Computed values

Compound  Space group  System  Functional  Remark  Result
CaMg6Zn2  No. 162  -  r2SCAN meta-GGA  -  energy of formation 0.00 eV per atom
LuHfIr2  No. 123  -  r²SCAN, from the Fermi surface  -  mean plasma frequency 4.89 eV
Ba2TiSe4  P21/m  Se vacancy  the study of a defect (r²SCAN, against HSE06's band edges)  -  defect's formation energy in mid-gap, under the growth that favours it 0.96 eV
vacancy-ordered double perovskite cesium tin(IV) bromide  No. 225  -  r2SCAN meta-GGA  -  net moment 0.00 μB per atom
(112)-oriented Tb2HfAl9 surface  No. 123  -  r2SCAN meta-GGA  -  work function 4.02 eV
ordered Sr0.5Ca0.5O2  No. 5  -  r²SCAN+rVV10  -  density 3.89 g/cm³; energy above competing phases 22 meV/atom; cohesive energy 4.77 eV/atom
Sr2Au3As  No. 44  -  r2SCAN meta-GGA  -  energy of formation -0.90 eV per atom
Ru4Si3  Pnma  (017) surface  r2SCAN meta-GGA  -  adsorption energy of H by r2SCAN -0.709 eV
MgGa2SiN4  No. 121  -  derived from a search for surface states (r²SCAN)  may differ on a face or cut of like energy  share of the crystal's semilocal gap that the face keeps 76 %
LiMg2  I4/mmm  -  r2SCAN meta-GGA  -  volume 20.7 Å³ per atom
ordered K0.5Na0.5W0.875Mo0.125O3  No. 99  -  r²SCAN+rVV10  -  shear modulus 123 GPa; Young's modulus 309 GPa
tungsten dinitride  No. 181  -  G0W0 with spin-orbit coupling  -  theoretical band gap 1.60 eV
Ir2BeAl  Fm-3m  -  r2SCAN meta-GGA  -  density 14.31 g/cm³; energy above competing phases 23 meV/atom; cohesive energy 6.23 eV/atom; states at Fermi level 0.21 per eV per atom
Ti7Sn4  No. 166  -  r²SCAN+rVV10  -  energy of formation -0.39 eV per atom
Ba2ZnS3  Pnma  -  r2SCAN meta-GGA  -  net moment 0.00 μB per atom
La3Ni2Si2N3  No. 139  -  r2SCAN meta-GGA  -  energy of formation -1.27 eV per atom
Cs2K2TeO5  P42/mnm  interstitial C  r2SCAN meta-GGA  -  volume that one added C atom takes up 31.1 Å³; change of the cell's net moment with one C atom added 0.00 μB
(10-17)-oriented Mn3Pd5Sn2 surface  No. 166  -  r2SCAN meta-GGA  -  work function 4.27 eV
(001)-oriented Zr2IrZn surface  No. 11  -  r2SCAN meta-GGA  -  surface energy 1.80 J/m²
(0001)-oriented Ba3Sn2 surface  No. 148  -  r²SCAN+rVV10  -  work function 2.27 eV
alpha-potassium holmium tungstate  -  -  HSE06 hybrid DFT  4f levels left out  theoretical least direct gap 5.25 eV; theoretical band gap with spin-orbit coupling 5.16 eV
Ca8Ge7AsO24  No. 2  -  r²SCANh  -  volume 10.4 Å³ per atom
HfZr3N2  P-3m1  -  r2SCAN meta-GGA  -  energy of formation -1.35 eV per atom
LiZrCu4  F-43m  -  r2SCAN meta-GGA  -  volume 13.8 Å³ per atom
(105)-oriented Ca5Ac2 surface  No. 139  -  r2SCAN meta-GGA  -  surface energy 0.57 J/m²
Sc2O2(TeO3)  No. 14  (100)-oriented surface  r2SCAN meta-GGA  -  ionization potential 6.09 eV
TiSn7O16  No. 148  -  r²SCANh  -  density 7.31 g/cm³; energy above competing phases 125 meV/atom
ScNi5  No. 216  -  r²SCAN, with the LDA for the positron  -  positron lifetime in the perfect crystal 109 ps
PdSnAs  No. 14  -  r²SCAN+rVV10  -  density 8.22 g/cm³; energy above competing phases 13 meV/atom; cohesive energy 4.02 eV/atom; states at Fermi level 0.16 per eV per atom
Cu8Sn  I4/mmm  (301) surface  r2SCAN meta-GGA  -  surface energy 1.22 J/m²
Ge4Se9  No. 29  -  an optimally tuned hybrid (PBE-based, with a spin-orbit correction)  -  theoretical excess of the least direct gap over the band gap, by the optimally tuned hybrid 0.00 eV
Cu4Ge  I4/m  -  r2SCAN meta-GGA  -  net moment 0.00 μB per atom